Calculated properties

TbCo2Ni3 in Cmmm | GGA-PBEsol | N(E) within ~0.2 eV of E_F: 1.770 states/eV per atom | spin polarization P close to the Fermi level: -71.43 % | maximum local spin moment: 5.777 μB
rhombohedral MoS2 | GFN1-xTB (tight binding) (remark: doubtful: it relaxed to a cell whose proportions differ from the given one's by over 8%) | calculated smallest direct gap: 1.377 eV
ordered Ta0.5Nb0.5Co3 in P4/mmm, +0.8% isotropic strain within the (001) plane | GGA-PBEsol | N(E) within ~0.2 eV of E_F: 1.005 states/eV per atom | strain energy per atom: 1.895 meV/atom | half-trace of the in-plane stress tensor (compression negative): 3.321 GPa
TiO2 in Fd-3m, -1.2% biaxial strain in the (001) plane | PBE+U | strain energy per atom: 1.254 meV/atom | half-trace of the in-plane stress tensor (compression negative): -0.648 GPa
LaAlO3 in I4/mcm | GGA-PBE | calculated band gap: 3.57 eV [measured: LaAlO3 (perovskite, R-3c): band gap 5.6 eV]
MnBiSbSe4, nanosheet | SCAN | maximum local spin moment: 4.313 μB
ZrNb2N3 in Immm, +2.4% biaxial strain parallel to (100), zero out-of-plane strain | GGA-PBE | average nearest-neighbor distance: 2.237 Å | smallest first-neighbour distance of nitrogen: 2.222 Å | maximum first-shell bond length around nitrogen: 2.347 Å
ZrSO5 in Pnma | GGA-PBE | enthalpy of formation: -2.23 eV per atom
Ni9Ga3C in P4/mmm | MACE-MPA-0 (machine-learned potential) | average volume per atom: 11.2 Å^3/atom
KYSn2O6 in Amm2 | DFT-LDA | calculated band gap: 1.40 eV
Ti3TaSi4 in Pmmm | r2SCAN+rVV10 | N(E) within ~0.2 eV of E_F: 0.543 states/eV per atom
PbSb2O6-type SrSb2O6 in P-31m, +3% biaxial strain in the (0001) plane | GGA-PBE | strain energy per atom: 21.19 meV/atom | half-trace of the in-plane stress tensor (compression negative): 7.472 GPa
beta-AlNi, keeping the AlCu lattice | GGA-PBEsol | average nearest-neighbor distance: 2.564 Å | mean distance between the nickel site and the 8 closest atoms: 2.564 Å
1T-PtSSe | PBE+D3(BJ) | compression modulus: 68 GPa
W2MoSi6 in C222, uniaxially strained by +2.4% along [100] | GGA-PBE | strain energy per atom: 8.416 meV/atom | σ (uniaxial, tension positive): 8.112 GPa
Sr2HfTiO6 in I4/m, +2% uniaxial strain along [110] | GGA-PBE | average volume per atom: 13.2 Å^3/atom
Mo2Rh3 in P-3m1 | MACE-MPA-0 (machine-learned potential) (remark: without LO-TO splitting) | highest phonon wavenumber at q = 0 (without LO–TO splitting): 227 cm-1
AlB2-type NbB2 in P6/mmm, -2.4% biaxial strain in the (0001) plane | GGA-PBEsol | perpendicular strain ε_⊥ along the (0001) normal: 2.256 %
SiC in P3m1, uniaxially strained by +1% along [0001] | GGA-PBEsol | static relative permittivity: 10.6 [measured: unstrained SiC (α, 6H, P63mc): static permittivity 10.2]
KTiPI in R3m | MACE-MPA-0 (machine-learned potential) | average volume per atom: 27.5 Å^3/atom
IrRhAl2 in P4/mmm, +2% isotropic strain within the (001) plane | GGA-PBEsol (remark: without LO-TO splitting) | highest phonon wavenumber at q = 0 (without LO–TO splitting): 413 cm-1
ZrSi7C8 in P3m1 | DFT-LDA | average volume per atom: 10.8 Å^3/atom
NaLi2Cr6O12 in P-3 | PBE+U | enthalpy of formation: -2.22 eV per atom
CSi4 in R-3m | RPBE | average volume per atom: 16.6 Å^3/atom
hcp Ru in P63/mmc, -3.6% biaxial strain in the (11-20) plane | r²SCAN | calculated band gap: 0.00 eV [measured: unstrained Ru (hexagonal, P63/mmc): band gap 0 eV (a metal, no gap)]
Ge2PBr, sheet, +2% biaxial strain in its plane | MACE-MPA-0 (machine-learned potential) | softest optical mode frequency at q = 0 (negative if unstable): -49.63 cm-1
GaN in P63/mmc | rev-vdW-DF2 | crystallographic density D_x: 4.394 g cm⁻³ | average nearest-neighbor distance: 1.849 Å | a-axis length: 3.203 Å | c: 7.123 Å | mean distance between the gallium site and the 3 closest atoms: 1.849 Å [measured: GaN (hexagonal, P63mc): density 6.108 g/cm³]
HgBiO2 in P4mm | GGA-PBE | a-axis length: 4.006 Å | c: 4.946 Å | crystallographic density D_x: 9.237 g cm⁻³ | average nearest-neighbor distance: 2.296 Å | smallest first-neighbour distance of mercury: 2.442 Å | maximum first-shell bond length around mercury: 2.442 Å
MgBiVO5 in P21/c, +2.4% isotropic strain within the (001) plane | GGA-PBEsol | maximum first-shell bond length around vanadium: 1.739 Å | perpendicular strain ε_⊥ along the (001) normal: -2.054 %
ordered ZnS0.875Se0.125 in P3m1 | mBJ | m_h* (harmonic average over directions): 0.578 m_e
ZnTe, -1.5% isotropic strain within the (001) plane | LAK | strain energy per atom: 2.452 meV/atom | half-trace of the in-plane stress tensor (compression negative): -1.000 GPa
Co2SbAsS2 in P21, +0.8% isotropic strain within the (001) plane | GGA-PBE | maximum first-shell bond length around arsenic: 2.428 Å | perpendicular strain ε_⊥ along the (001) normal: -0.281 %